First-principles data

## monoclinic PtGeSTe in No. 12
DFT-PBEsol results
mean Pt-site bond distance (CN = 6): 2.696 angstrom